DFT results

According to HSE06, the (O_N + Zr_Al) complex in wurtzite AlN (charge -1, spin 1/2, about Cs symmetry, nucleus: Al with 4 N at 1.88 to 1.90 Å, 5.32 Å from the atom with the most spin, mean of 2 alike) (remark: the isotropic part lacks core polarization) has an isotropic component of the aluminum-27 hyperfine interaction of 14.2 MHz and an axial part b of the aluminum-27 hyperfine interaction (A∥ = A_iso + 2b) of 0.88 MHz.